Computed values

Compound; Symmetry; Case; Method; Remark; Result
Ti3Nb13; Pm-3m; (110) surface; r2SCAN meta-GGA; -; surface energy 2.12 J/m²
LiPbI3; R-3; -; r2SCAN meta-GGA; -; volume 38.1 Å³ per atom
monoclinic Ag2In2Se3S; C2; H interstitial; a hydrogen-like model (on r²SCAN+rVV10's band mass); a hydrogen-like estimate; "defect's deepest level, from the nearer band edge 0.01 eV; defect's donor level, below the conduction-band bottom 0.01 eV"
Ba15TiP48; P1; -; r²SCAN+rVV10; -; formation energy -0.78 eV per atom
Sc5ZrC4; C2/m; -; r2SCAN meta-GGA; -; "density 3.85 g/cm³; energy above competing phases 20 meV/atom; cohesive energy 6.29 eV/atom; states at Fermi level 0.21 per eV per atom"
monoclinic Gd2MoO6; -; -; r2SCAN meta-GGA; the magnetic order is undecided; "largest atomic moment 6.85 μB; magnetisation 0.00 T; lead of parallel spins over the best other order -2 meV per magnetic atom"
rhombohedral hafnium titanium carbide (Hf4TiC5); R-3m; -; r2SCAN meta-GGA; -; magnetic moment 0.00 μB per atom
triclinic silver copper gallium telluride (AgCu3Ga4Te8); P1; -; r²SCAN+rVV10; -; "share of the equilibrium shape on its main form of face 16 %; sphericity of the equilibrium shape 0.92"